Within DFT-PBE, YBiSc₂O₆ (yttrium bismuth scandium oxide) (P3̄m1) (1/1 SL) is found to have a hole conductivity effective mass (directional harmonic mean) of 1.653 m₀.